| formula | space group | method | remark | result |
|---|---|---|---|---|
| V2TaTiGe2 | No. 99 | PET-OMAD-S (machine-learned potential) | - | elastic stiffness constant C11 196.8 GPa; elastic stiffness constant C12 202.3 GPa; elastic stiffness constant C13 103.3 GPa; elastic stiffness constant C33 328.0 GPa; elastic stiffness constant C44 68.54 GPa |
| CaZnGeSe4 | I-4 | PET-MAD-S 1.6 (machine-learned potential) | - | elastic stiffness constant C11 45.34 GPa; elastic stiffness constant C12 8.71 GPa; elastic stiffness constant C13 19.46 GPa; elastic stiffness constant C33 23.86 GPa; elastic stiffness constant C44 13.80 GPa |
| ScPtRhIn | F-43m | HSE | doubtful: the cell is unstable against strain in DFT | elastic stiffness constant C11 71.97 GPa; elastic stiffness constant C12 204.7 GPa; elastic stiffness constant C44 82.13 GPa |
| ZnCoV4 | No. 123 | GGA-PBEsol | doubtful: the cell is unstable against strain in DFT | elastic stiffness constant C11 273.5 GPa; elastic stiffness constant C12 148.3 GPa; elastic stiffness constant C13 141.9 GPa; elastic stiffness constant C33 308.8 GPa; elastic stiffness constant C44 78.71 GPa |